First-principles data

Compound  Symmetry  Method  ΔE relative to P21 [meV atom⁻¹]
wurtzite Si0.5Ge0.5  #186  GGA-PBE  19.76